GGA-PBEsol gives GaCoNa2O4 (C2/m, monoclinic) (remark: doubtful) an electron band mass of 1.70 m₀. GGA-PBEsol predicts that PZT 50/50 (Cm, monoclinic) (remark: doubtful) has an electron band mass of 0.37 m₀. GGA-PBE gives a freestanding sheet of gallium telluride (+0.8% biaxial strain in its plane) (remark: doubtful) an electron band mass of 0.29 m₀. r²SCAN gives Al5InN6 (P31m) an electron band mass of 0.30 m₀. r²SCAN predicts that MgSc2O4 (R3m, rhombohedral) has an electron band mass of 0.80 m₀. LDA predicts that indium arsenate (P3_121, trigonal) has an electron band mass of 0.38 m₀. r²SCAN gives HfZr2SiO8 (Amm2) an electron band mass of 0.83 m₀. GGA-PBE predicts that alpha-gallium phosphate (P3_121, trigonal) has an electron band mass of 0.52 m₀. optB88-vdW predicts that Ti3HfO8 (Cmmm, orthorhombic) (+1.5% biaxial strain in the (100) plane) (remark: doubtful) has an electron band mass of 1.10 m₀. GLLB-SC gives Mg3ZnCd2S3Se3 (Cm) (+3% uniaxial strain along [010]) an electron band mass of 0.21 m₀. GGA-PBE gives GaInZn4O7 (P6_3/mmc, hexagonal) an electron band mass of 0.16 m₀. GGA-PBE predicts that WTeMo2O12 (P4, tetragonal) (remark: doubtful) has an electron band mass of 0.23 m₀.